First-principles data

At the r2SCAN+rVV10 level, ZrRu2O7 (space group P21) shows a formation energy from the elements of -1.85 eV/atom.
At the r²SCAN level, PmPb$_3$NaO$_5$ (space group #53) shows a formation energy from the elements of -1.88 eV/atom.
At the r2SCAN+rVV10 level, ScYTe$_3$ (space group #43) shows a formation energy from the elements of -1.56 eV/atom.
At the r²SCAN level, Mg3NiAlMo6N12 (space group P312) shows a formation energy from the elements of -0.84 eV/atom.
At the r2SCAN+rVV10 level, NbCo$_2$Te$_6$ (space group #12) shows a formation energy from the elements of -0.29 eV/atom.
According to r²SCAN, Sc6O5 (space group C2/m) has a formation energy from the elements of -2.85 eV/atom.
At the r2SCAN+rVV10 level, FeY$_4$As$_4$O (space group #107) shows a formation energy from the elements of -1.79 eV/atom.
At the r²SCAN level, Hf$_3$YN$_5$ (space group #8) shows a formation energy from the elements of -1.88 eV/atom.
At the r²SCAN level, Sr2YSnN3 (space group P21/m) shows a formation energy from the elements of -0.97 eV/atom.
At the BEEF-vdW level, AlCu$_3$Te$_4$ (space group #121) shows a formation energy from the elements of -0.18 eV/atom.
At the r2SCAN+rVV10 level, Bi2NiS5 (space group C2/m) shows a formation energy from the elements of -0.30 eV/atom.
According to PBEsol, GaMn$_2$ (space group #139) has a formation energy from the elements of -0.10 eV/atom.
At the r²SCAN level, Hf$_5$Mg$_3$B$_8$ (space group #164) shows a formation energy from the elements of -0.79 eV/atom.
At the r2SCAN+rVV10 level, CuY$_3$As$_2$O$_2$ (space group #14) shows a formation energy from the elements of -2.33 eV/atom.
At the r2SCAN+rVV10 level, Ir$_2$SnO$_6$ (space group #136) shows a formation energy from the elements of -1.24 eV/atom.
According to r²SCAN, Sr3LaWN5 (space group P21/c) has a formation energy from the elements of -1.21 eV/atom.
At the r²SCAN level, BaMnCu2Ge (space group P4/nmm) shows a formation energy from the elements of -0.21 eV/atom.
According to r²SCAN, DyZr3N2 (space group C2/c) has a formation energy from the elements of -1.26 eV/atom.
At the r²SCAN level, MgMoO (space group P4/mmm) shows a formation energy from the elements of -1.75 eV/atom.
At the r2SCAN+rVV10 level, SrSn2 (space group R-3m) shows a formation energy from the elements of -0.62 eV/atom.
At the r²SCAN level, Co$_2$Li$_3$As$_2$Cl (space group #139) (non-spin-polarized) shows a formation energy from the elements of -0.84 eV/atom.
At the r2SCAN+U level, In$_4$FeMgO$_8$ (space group #17) shows a formation energy from the elements of -1.99 eV/atom.
According to r2SCAN+rVV10, HfFe$_2$Se$_4$ (space group #12) has a formation energy from the elements of -0.61 eV/atom.
According to r2SCAN+rVV10, ZrNiSe$_5$ (space group #11) has a formation energy from the elements of -0.81 eV/atom.
According to r2SCAN+rVV10, CrHo$_2$O$_2$S$_4$ (space group #11) has a formation energy from the elements of -2.25 eV/atom.
At the r²SCAN level, Cs3CdVSe5 (space group C2/m) shows a formation energy from the elements of -1.12 eV/atom.
At the r2SCAN+rVV10 level, In$_2$SiO$_3$ (space group #36) shows a formation energy from the elements of -2.02 eV/atom.
At the r²SCAN level, Sn$_2$ZnV$_2$ (space group #57) shows a formation energy from the elements of 0.01 eV/atom.
At the optB86b-vdW level, Tl2MgTe4 (space group R-3m) shows a formation energy from the elements of -0.24 eV/atom.
At the r2SCAN+U level, MnNa$_4$O$_4$ (space group #42) shows a formation energy from the elements of -1.59 eV/atom.
At the r2SCAN+rVV10 level, BiPtAlSe4 (space group Cmc2_1) shows a formation energy from the elements of -0.61 eV/atom.
At the r2SCAN+rVV10 level, Ru$_2$SnSe$_4$ (space group #62) shows a formation energy from the elements of -0.24 eV/atom.